First-principles data

Li5CuO4 in P-1, (100) surface, 13.2 Å film
functional: HISS
remark: doubtful: it includes the strain energy of another functional's geometry
surface energy: 0.61 J/m²

wurtzite CdSe in P63mc, Sn substituting for Se, 1 in 18
functional: LDA
remark: doubtful: it includes the strain energy of another functional's geometry
substitution energy: 3.27 eV

Mg$_2$CdTeO$_6$ in R3, neutral vacancy on the magnesium sublattice (site 2 of 2), vs. pure elements, 40 atoms/cell
functional: PET-OMat-S (machine-learned potential)
defect formation energy: 8.27 eV

K$_3$BAs$_2$ in C2/c, (110) facet, film 6.3 angstroms in thickness
functional: PBEsol
surface energy: 0.24 J/m²

Sc$_3$Pd$_2$NiSn$_3$ in P31m
functional: OFR2
density of states within about 0.4 eV of the Fermi level: 0.372 states/eV per atom

GaBN$_2$ in Amm2
functional: rev-vdW-DF2
remark: doubtful: the cell and its end members may not have kept one structure
energy of mixing from BN and GaN in the P-6m2 structure: 182.8 meV/atom

MgNb$_2$Ir$_2$ in P4/mbm, (100) facet, film 3.8 angstroms in thickness
functional: PBEsol+DMFT
largest lasting moment of a d shell in the paramagnet: 0.246 μB
largest instantaneous moment of a d shell: 1.737 μB
mass enhancement of the quasiparticles: 1.123

Ti2ZnAl3 in P63/mmc, (10-10) surface, 13.3 Å film
functional: BEEF-vdW
density of states within about 0.2 eV of the Fermi level: 0.859 states/eV per atom

Sc$_5$Si$_3$ in P6$_3$/mcm, tin atom occupying a scandium lattice site (15-fold site), substituted fraction x = 1/20
functional: SG4
density of states within about 0.4 eV of the Fermi level: 0.668 states/eV per atom

Ca$_2$Ir$_3$NiGe$_4$ in C222, tin atom occupying a germanium lattice site (site 1 of 3), substituted fraction x = 1/12
functional: PET-OMat-S (machine-learned potential)
substitution energy: 0.55 eV

Fe$_5$Ge$_3$ in Im-3m
functional: mBEEF
net moment: 1.19 μB per atom
experiment: Fe5Ge3 (B8_2, P63/mmc): saturation moment per atom = 1 μB (0 K)

CuAlTe2 in I-42d
functional: GW (G0W0@r²SCAN)
calculated widest gap near the Fermi level: 1.874 eV
calculated gap between filled and empty levels: 1.874 eV
experiment: band gap = 2.06 eV (approximate)

MnSi2, (001) film, about 15 Å thick, with Sn for the outermost Si
functional: r²SCAN
density of states within about 0.2 eV of the Fermi level: 0.388 states/eV per atom
spin polarisation near the Fermi level: -39.13 %
largest spin moment on one atom: 2.459 μB

HfFeRhAl in F-43m
functional: LDA
remark: doubtful: it includes the strain energy of another functional's geometry
energy of formation: -0.78 eV per atom

GdPtSi in I4$_1$md, (110) facet, film 5.8 angstroms in thickness
functional: HISS
remark: doubtful: it includes the strain energy of another functional's geometry
surface energy: 1.45 J/m²

Mg$_8$Rh$_2$Au in C2/m
functional: PBEsol
bulk modulus: 64 GPa

ordered Ga$_{0.5}$Al$_{0.5}$Bi in I-42d, (110) facet, film 4.5 angstroms in thickness
functional: PBEsol
ionization potential: 4.54 eV

PbTiO3 in P21/m, neutral O vacancy (1-fold site), 30-atom cell, from the pure elements
functional: HSE06
defect formation energy: 4.80 eV

rock-salt CrN, (001) facet, film 6.1 angstroms in thickness
functional: rMS-RPBEl
remark: not the ground state; doubtful
work function: 3.63 eV

Zn5Se2Te3 in Imm2, (100) surface, 4.2 Å film
functional: HSE06
calculated smallest direct gap: 3.309 eV

BaAgSeF in P4/nmm, (100) facet, film 6.5 angstroms in thickness
functional: optPBE-vdW
remark: doubtful: it includes the strain energy of another functional's geometry
surface energy: 0.72 J/m²

Ga$_3$Al$_3$NAs$_5$ in Pm, neutral gallium-on-aluminum antisite defect (next to 1 N), vs. pure elements, 24 atoms/cell
functional: r²SCAN
defect formation energy: 0.70 eV

WGe$_2$ in I4/mmm, antimony atom occupying a germanium lattice site, substituted fraction x = 1/18
functional: HSE06
density of states within about 0.4 eV of the Fermi level: 0.171 states/eV per atom

TiTa$_4$NbC$_6$ in Pmm2, scandium atom occupying a titanium lattice site, substituted fraction x = 1/4
functional: r²SCAN
density of states within about 0.4 eV of the Fermi level: 0.301 states/eV per atom

Ti$_3$ZnN in P6$_3$/mmc, neutral hydrogen interstitial defect, vs. pure elements, 30 atoms/cell
functional: optPBE-vdW
remark: doubtful: it includes the strain energy of another functional's geometry
defect formation energy: -0.14 eV

SrAu$_2$AgZn$_2$ in P-3m1
functional: PBEsol
remark: doubtful
density of states within about 0.4 eV of the Fermi level: 0.391 states/eV per atom

Pd$_2$AgSe$_4$ in I4$_1$/amd, copper atom occupying a silver lattice site, substituted fraction x = 1/4
functional: PBEsol
substitution energy: -0.12 eV

Ni$_{10}$As$_2$Te$_3$Se in Amm2
functional: r²SCAN+D3(BJ)
density: 8.024 g/cm³
mean distance to the nearest neighbour: 2.418 Å
lattice constant a: 5.211 Å
lattice constant b: 5.209 Å
lattice constant c: 18.28 Å
mean distance from Te to its 4 nearest neighbours: 2.482 Å

Sr$_2$Au in I4/mcm, zinc atom occupying a gold lattice site, substituted fraction x = 1/8
functional: PBEsol
substitution energy: 1.27 eV

Ni$_2$CuAl$_3$ in P4/mmm, (110) facet, film 6.1 angstroms in thickness
functional: LDA
remark: doubtful: it includes the strain energy of another functional's geometry
surface energy: 1.76 J/m²

GeC in P2/m, sheet, 3 layers
functional: r²SCAN+D3(BJ)
work function: 4.42 eV

Hf$_3$TaRu$_2$ in P4/mmm, neutral ruthenium-on-tantalum antisite defect, vs. pure elements, 24 atoms/cell
functional: vdW-DF2
remark: doubtful: it includes the strain energy of another functional's geometry
defect formation energy: -1.51 eV